Computed values

MoN3TaW (space group R3, no. 146) was studied in PBEsol, where its formation energy from the elements equals -0.75 eV per atom.
Within r2SCAN+rVV10, AlV3 (space group P4/mmm, no. 123) is found to have a formation energy from the elements of -0.17 eV per atom.